compound  system  functional  mean length of the bonds involved in the stretch [Å]
α-cristobalite SiO2(101) with a single-silanol density of 4.9 nm⁻²  band of the Si-O stretch of OH bonded to Hf and Si (one mode per cell) at the reacting site before the step O-HfCl3* + NH3 → O-HfCl2(NH2)* + HCl (earlier: HfCl4 binds at O-H and loses Cl as HCl), computational cell 1.6 nm² in area  rev-vdW-DF2  1.688